Computed values

When Cd2P2O7(011) (P-1, No. 2) (a half-occupied layer of O termination above Cd, from the bulk band edges) is calculated with DFT-r2SCAN, the electron affinity χ is 4.2 eV.

We ran DFT-r2SCAN on the (001) surface of CoPd3 (P4/mmm) (ending in Pd over Pd and Co) and found that its WF is 5.1 eV.

We ran r2SCAN+U on α-Cr2O3(10-11) (O termination above Cr, O and Cr, from the bulk band edges) and found that its electron affinity χ is 3.3 eV. When Cr2O3 (R-3c) is measured, the electron affinity is 3.93 eV.

We ran DFT-HSE06 on BaAu2SiTe4(010) (I222, No. 23) (2 Te termination above BaAu2Si, from the bulk band edges) and found that its E_vac − E_VBM is 4.9 eV.

When Sb2Po2S (R-3m) is calculated with DFT-HSE06, the computed monolayer bandgap E_g is 0.79 eV.

When a pair made of a substitutional tin impurity at the gallium site and a substitutional zirconium impurity at the gallium site in β-Ga2O3 is calculated with DFT-r2SCAN, the complex binding energy (Sn_Ga^{•} + Zr_Ga^{•} -> (Sn_Ga–Zr_Ga)^{••}, energy cost of separating the pair) is -0.40 eV.

We ran r2SCAN with HSE06 band edges on a substitutional magnesium impurity at the copper site in α-BaCu2Se2 (Wyckoff 4c, x = 0.06, y = 0.25, z = 0.89) (remark: further charges may be stable) and found that its (0/+) charge transition level above the VBM is 1.68 eV and its (0/+) charge transition level below the CBM is 0.01 eV.

We ran DFT-r2SCAN on Ba3NiIr2O9(0001) (P63/mmc, No. 194) (Ni termination above BaO3 and, on the other side, BaO3 termination above Ir) and found that its γ_avg is 0.85 J/m² and its average tensile surface stress (τ_11 + τ_22)/2 is -0.8 N/m.

We ran DFT-r2SCAN on a neutral Ba vacancy in BaBiO(BO3) (Pnma) (Ba-rich) and found that its ΔE_f is 9.7 eV.

We ran DFT-r2SCAN on Sc4N3(0001) (R-3m, No. 166) (Sc termination above N) and found that its tensile surface stress τ averaged over in-plane directions is 0.8 N/m.

When a (001) slab of calcium ferrite (CaFe2O4) (O termination above O and Ca, from the bulk band edges) is calculated with r2SCAN+U, the electron affinity χ is 3.9 eV.

We ran r2SCAN+rVV10 with HSE06 band edges on the sulfur vacancy in Ta2Sb2S7 (Imm2, No. 44) (defect at 4d (0, 0.31, 0.18), synthesis conditions under which it forms most readily) (remark: further charges may be stable) and found that its formation energy at the VBM for charge state 0 is 0.08 eV and its formation energy at the VBM for charge state -2 is 1.38 eV.

We ran DFT-r2SCAN on the (010) surface of Na3LiP2O7 (C2221) (ending in Li over half a plane of Na and 2 O, from the bulk band edges) and found that its electron affinity χ is -0.2 eV.

When a substitutional oxygen impurity at the selenium site in wurtzite ZnSe (P63mc, No. 186) (in the growth limit that most favours this defect) is calculated with r2SCAN with HSE06 band edges, the E_form (E_F at midgap) is 1.02 eV.

When a hydrogen interstitial defect in brannerite-type CdV2O6 (C2/m, No. 12) is calculated with DD-RSH-CAM, the (0/+) charge transition level above the VBM is 2.00 eV and the (0/+) charge transition level below the CBM is 2.68 eV.

When Y on Zr's site next to Y on Zr's site in HfZrO4 (Pc) (an ordered alloy) is calculated with PBE0, the complex binding energy (Y_Zr^{×} + Y_Zr^{×} -> (Y_Zr–Y_Zr)^{×}, energy cost of separating the pair) is 0.74 eV and the complex binding energy (Y_Zr′ + Y_Zr′ -> (Y_Zr–Y_Zr)′′, energy cost of separating the pair) is -0.17 eV.